t-Hf0.5Zr0.5O2:Sc (P42/nmc) with 6.25% Sc on the cation sublattice and 1.56% charge-compensating V_O on the O sublattice, -3% biaxial strain relative to the polar phase's (001) plane, lowest-energy orientation for this phase, one Hf15Zr15Sc2O63 SQS cell
functional: DFT (PBEsol)
remark: the same calculation in r2SCAN+rVV10 missed its lab check
energy relative to the polar Pca21 film: -2.3 meV per formula unit

orthorhombic antipolar HfO2 (space group No. 61, Pbca) containing strontium on 3.12% of its cation sites and charge-balancing oxygen vacancies on 1.56% of its O sites, +3% biaxial strain relative to the polar phase's (001) plane, lowest-energy orientation for this phase, one Hf31SrO63 SQS cell
functional: r2SCAN+rVV10
remark: not checked against measurements
energy relative to the polar Pca21 film: -40.4 meV per formula unit